Simulation summary

DFT (r2SCAN) gives Ca1 Cr1 O2 [P4/mmm, #123] (with the lattice vectors of CaCuO2) a mean nearest-neighbour distance of 2.064 Å and a Cr-site bond length averaged over the 4 nearest neighbours of 1.922 Å. DFT (r2SCAN) gives Hf2InTe4 [P2/m] (+3% uniaxial strain along [010], other dimensions held) a mean nearest-neighbour distance of 2.975 Å, a shortest In–neighbor distance in the first coordination shell of 3.406 Å and a maximum first-shell In–neighbour separation r_max of 3.496 Å. DFT (r2SCAN) predicts that ordered Hg0.5Zn0.5S0.25Te0.75 [Pmmm, #47] (with the lattice vectors of Hg2Sn2STe3) has a mean nearest-neighbour distance of 2.892 Å and a Zn-site bond length averaged over the 6 nearest neighbours of 3.061 Å. DFT (PBEsol) predicts that Au1 Pd2 Ta1 [I4/mmm, #139] (with the lattice vectors of TaPd2Cu) has a mean nearest-neighbour distance of 2.719 Å and an Au-site bond length averaged over the 12 nearest neighbours of 2.724 Å. DFT (r2SCAN) predicts that ordered In0.5Ga0.5As [P-4m2, #115] (with the lattice vectors of InGaSb2) has a mean nearest-neighbour distance of 2.720 Å and an As-site bond length averaged over the 4 nearest neighbours of 2.751 Å. DFT (r2SCAN) predicts that Pd1 Zn2 [C2/m, #12] (with the lattice vectors of PdAu2) has a mean nearest-neighbour distance of 2.707 Å and a Zn-site bond length averaged over the 12 nearest neighbours of 2.874 Å. DFT (r2SCAN) predicts that Ca1 Co2 Ga2 [I4/mmm, #139] (with the lattice vectors of CaCo2Si2) has a mean nearest-neighbour distance of 2.426 Å and a Ga-site bond length averaged over the 4 nearest neighbours of 2.280 Å. r2SCAN+rVV10 gives Nb2SSeTe2 [P3m1] (+1% biaxial strain in the (0001) plane, other dimensions held) a mean nearest-neighbour distance of 2.634 Å, a shortest Se–neighbor distance in the first coordination shell of 2.595 Å and a maximum first-shell Se–neighbour separation r_max of 2.596 Å. DFT (r2SCAN) predicts that SrYKSe3 [Cmcm] has a mean nearest-neighbour distance of 2.956 Å, a cell parameter a of 4.339 Å, a lattice parameter c of 12.02 Å and a K-site bond length averaged over the 4 nearest neighbours of 3.185 Å. DFT (PBEsol) predicts that Ga2 La1 [P6/mmm, #191] (-3.6% (11-20) biaxial strain, out-of-plane dimension fixed) has a mean nearest-neighbour distance of 2.666 Å, a shortest Ga–neighbor distance in the first coordination shell of 2.410 Å and a maximum first-shell Ga–neighbour separation r_max of 2.449 Å. DFT (PBEsol) gives Ag2 Cr1 F1 S2 [P-3m1, #164] (spin arrangement: tetrahedral) a mean nearest-neighbour distance of 2.439 Å. DFT (r2SCAN) predicts that Bi1 Ga2 Mg5 [I4/mmm, #139] (+1.6% (001) biaxial strain, out-of-plane dimension fixed) has a mean nearest-neighbour distance of 3.131 Å, a shortest Mg–neighbor distance in the first coordination shell of 3.131 Å and a maximum first-shell Mg–neighbour separation r_max of 3.202 Å. DFT (r2SCAN) gives Co2 Ga3 [P-3m1, #164] (ε = +2% along [0001], all other strain components zero) a mean nearest-neighbour distance of 2.429 Å, a shortest Ga–neighbor distance in the first coordination shell of 2.403 Å and a maximum first-shell Ga–neighbour separation r_max of 2.913 Å. DFT (r2SCAN) predicts that ordered NiNbSi1.5Ge0.5 [P4mm, #99] (with the lattice vectors of Ni2Mo2Si3Ge) has a mean nearest-neighbour distance of 2.490 Å and a Nb-site bond length averaged over the 14 nearest neighbours of 2.814 Å. rev-vdW-DF2 gives Al1 F1 Se1 [P-1, #2] (with the lattice vectors of AlTeF) a mean nearest-neighbour distance of 2.042 Å and a Se-site bond length averaged over the 3 nearest neighbours of 2.520 Å. hybrid DFT (HSE06) predicts that ordered RhSbSe0.25S0.75 [R3, #146] (+3% (0001) biaxial strain, out-of-plane dimension fixed) has a mean nearest-neighbour distance of 2.522 Å, a shortest Sb–neighbor distance in the first coordination shell of 2.528 Å and a maximum first-shell Sb–neighbour separation r_max of 2.631 Å. DFT (r2SCAN) predicts that A15 Nb3Sn [Pm-3n, #223] (ε = +2.4% along [001], all other strain components zero) has a mean nearest-neighbour distance of 2.710 Å, a shortest Sn–neighbor distance in the first coordination shell of 2.979 Å and a maximum first-shell Sn–neighbour separation r_max of 3.005 Å. DFT (r2SCAN) gives Sr2LaNbO6 [C2/m] (on the lattice of Ba2LaNbO6) a mean nearest-neighbour distance of 2.182 Å and a Sr-site bond length averaged over the 5 nearest neighbours of 2.646 Å. r2SCAN+D3(BJ) gives PdHF6 [C2/m] (+1.5% biaxial strain in the (001) plane, other dimensions held) a mean nearest-neighbour distance of 1.596 Å, a shortest Pd–neighbor distance in the first coordination shell of 1.867 Å and a maximum first-shell Pd–neighbour separation r_max of 1.940 Å. DFT (r2SCAN) predicts that Mn1 Ni1 Pd6 S8 [P2/m, #10] (ε = +1% along [100], all other strain components zero) has a mean nearest-neighbour distance of 2.312 Å, a shortest Ni–neighbor distance in the first coordination shell of 2.211 Å and a maximum first-shell Ni–neighbour separation r_max of 2.211 Å. DFT (r2SCAN) gives Ba3 Bi2 N7 [I4/mmm, #139] (with the lattice vectors of Ba3Bi2O7) a mean nearest-neighbour distance of 2.320 Å and a mean first-shell distance at the N site of 2.184 Å. DFT (PBEsol) gives Mn1 O8 V3 Zn2 [R-3m, #166] (+1.5% (0001) biaxial strain, out-of-plane dimension fixed) a mean nearest-neighbour distance of 1.992 Å, a shortest V–neighbor distance in the first coordination shell of 2.007 Å and a maximum first-shell V–neighbour separation r_max of 2.031 Å. hybrid DFT (HSE06) predicts that La2Sn2O7 [Fd-3m] (+2.25% shear strain between [001] and [110]) has a mean nearest-neighbour distance of 2.136 Å, a shortest La–neighbor distance in the first coordination shell of 2.307 Å and a maximum first-shell La–neighbour separation r_max of 2.652 Å. DFT (r2SCAN) gives Ni2 Pd1 Sn2 [P3m1, #156] (+1.5% (0001) biaxial strain, out-of-plane dimension fixed) a mean nearest-neighbour distance of 2.563 Å, a shortest Sn–neighbor distance in the first coordination shell of 2.481 Å and a maximum first-shell Sn–neighbour separation r_max of 2.898 Å.